DFT results

Task: estimate the r2SCAN+U result for orthorhombic SrFeMoO₄ in Pmc2₁.
Answer: largest atomic magnetic moment 3.97 μB, μ_0M_s 0.28 T and energy advantage of parallel spin alignment over the best alternative arrangement -108 meV per magnetic atom

Task: estimate the r2SCAN+rVV10 result for rhombohedral LiBiPo₂ in R3̄m.
Answer: modulus of elasticity in shear 19 GPa and tensile modulus 47 GPa

Task: estimate the r2SCAN+rVV10 result for cubic Au₃TaSe₄(311) surface in P4̄3m (remark: may be polar).
Answer: specific surface energy 0.55 J/m2

Q: What does r2SCAN give for hexagonal Ti₆Fe₇Zn₅ in P6₃/mmc?
A: The magnetic moment per atom is 0.49 μB/atom.